compound; space group; case; method; work function [eV]; experiment
C49 HfSi2(0 0 1) surface; Cmcm; -; r2SCAN+rVV10; 4.41; HfSi2 (Cmcm): work function = 4.51 eV (298 K)
monoclinic Ta6S(0 0 1) surface; -; -; DFT (r2SCAN); 4.08; -
rhombohedral Hf3Rh4(11-20) surface; R-3; -; DFT (r2SCAN); 4.05; -
Ba12CaAu7; R-3; (4-1-32) surface; DFT (r2SCAN); 2.38; -
orthorhombic TbNiGa4(1 3 0) surface; Cmcm; spin-unpolarized; DFT (r2SCAN); 4.45; -
HoCoSi; P4/nmm; (001) surface, no spin; DFT (r2SCAN); 3.01; -
B2 CaCd; Pm-3m; (110) surface; DFT (r2SCAN); 3.17; -
tetragonal TiRh2Cu(2 2 1) surface; P4/mmm; -; r2SCAN+rVV10; 4.48; -
tetragonal ZrIn(1 1 0) surface; P4/mmm; -; r2SCAN+rVV10; 4.00; -
triclinic Pd13Se2(2 1 2) surface; P-1; -; DFT (r2SCAN); 5.02; -
orthorhombic Y5Sn4(0 1 0) surface; Cmce; -; DFT (r2SCAN); 3.15; -
FeB-type YNi(1 0 2) surface; Pnma; spin-unpolarized; DFT (r2SCAN); 3.22; -
trigonal Mg2Rh3Bi(01-11) surface; P-3m1; -; DFT (r2SCAN); 4.06; -
NiBe; Pm-3m; (110) surface, no spin; DFT (r2SCAN); 5.21; -
tetragonal Ca8Y(0 0 1) surface; I4/mmm; -; DFT (r2SCAN); 2.80; -
rhombohedral Hg(10-11) surface; R-3m; -; DFT (r2SCAN); 4.09; Hg (solid, R-3m): work function = 4.49 eV (83 to 234 K, photoelectric threshold)
Rh6AgIn5; Cmmm; (021) surface; DFT (r2SCAN); 4.48; -
orthorhombic HfAs(1 7 0) surface; Cmcm; -; DFT (r2SCAN); 4.23; -
orthorhombic La2MgCo2(0 1 0) surface; Cmmm; -; DFT (PBEsol); 3.26; -
trigonal ScMg2Au3(10-14) surface; P-3m1; -; DFT (r2SCAN); 3.92; -
monoclinic Ti5NbC3(1 0 -1) surface; C2/m; -; DFT (r2SCAN); 3.45; -
monoclinic MnFeSi2(1 0 -2) surface; P2_1; -; DFT (r2SCAN); 4.46; -
orthorhombic CaAg5In(1 0 0) surface; Pnma; -; DFT (r2SCAN); 4.17; -
V6MnGa; R-3m; (01-15) surface; DFT (r2SCAN); 4.14; -
monoclinic Sc6O5(1 3 1) surface; C2/m; -; r2SCAN+rVV10; 2.50; -
orthorhombic Pd5Al2Si(0 3 1) surface; Pbam; -; DFT (r2SCAN); 4.76; -
orthorhombic Y2ReC2(1 0 1) surface; Pnma; -; r2SCAN+rVV10; 3.41; -
tetragonal Nb2Si(1 0 1) surface; I4/mcm; -; DFT (r2SCAN); 3.84; -
orthorhombic Y2ZrN(0 0 1) surface; Immm; -; r2SCAN+rVV10; 3.06; -
YPd2Ge; Pnma; (100) surface; DFT (r2SCAN); 2.93; -
trigonal ZrNb2C3(01-12) surface; P-3m1; -; DFT (r2SCAN); 3.46; -
monoclinic TiTe3(1 0 -2) surface; P2_1/m; -; optB86b-vdW; 4.81; -